compound  case  theory  remark  computed Δ(E_C − E_V) on doping for the host-like band edges [eV]
cubic In₂O₃ (space group Ia-3) in which Mn replaces 3.12% of the In atoms (9.5×10²⁰ cm⁻³)  periodic array of neutral dopants, site beside 6 O, at the undoped r2SCAN lattice, site symmetry 2, no spin-orbit coupling  TASK on r²SCAN geometries  not checked against measurements; another form is close in energy, and other methods may prefer it; other states lie between the host-like edges  0.043
BP (F-43m) with O on 1.56% of the P sites (6.7×10²⁰ cm⁻³)  periodic array of neutral dopants, at the undoped r2SCAN lattice, site symmetry 3m, no spin-orbit coupling  TASK on r²SCAN geometries  not checked against measurements; other states lie between the host-like edges  0.065
Si3Ge (P-4m2) with Sb on 1.56% of the Ge sites (1.9×10²⁰ cm⁻³)  ordered alloy, periodic array of neutral dopants, at the undoped r2SCAN lattice, no spin-orbit coupling  TASK on r²SCAN geometries  the same calculation in HSE06 missed its lab check  -0.041
HfS₂, P-3m1 phase, with 2.08% of Hf replaced by V (3.1 × 10^20 cm^-3)  bulk layered crystal, periodic array of neutral dopants, at the undoped r2SCAN+rVV10 lattice, no spin-orbit coupling  LAK on r²SCAN+rVV10 geometries  not checked against measurements; other states lie between the host-like edges  0.013
S-substituted GaP (F-43m, 1.56% S occupancy on the P site, 3.9×10²⁰ cm⁻³)  periodic array of neutral dopants, at the undoped r2SCAN lattice, no spin-orbit coupling  LAK on r²SCAN geometries  the same calculation in HSE06 missed its lab check  -0.008
GaAlAs₂ (space group P-4m2) in which Mg replaces 6.25% of the Ga atoms (6.8×10²⁰ cm⁻³)  ordered alloy, periodic array of neutral dopants, at the undoped r2SCAN lattice, no spin-orbit coupling  r²SCAN  the same calculation in HSE06 missed its lab check  0.019
Zn-substituted AlSb (F-43m, 3.12% Zn occupancy on the Al site, 5.4×10²⁰ cm⁻³)  periodic array of neutral dopants, at the undoped r2SCAN+rVV10 lattice, no spin-orbit coupling  HSE06 on r²SCAN geometries  this method missed its lab check  -0.052
I-substituted CdTe (F-43m, 6.25% I occupancy on the Te site, 9.0×10²⁰ cm⁻³)  periodic array of neutral dopants, at the undoped r2SCAN+rVV10 lattice, no spin-orbit coupling  TASK on r²SCAN geometries  the same calculation in HSE06 missed its lab check  -0.012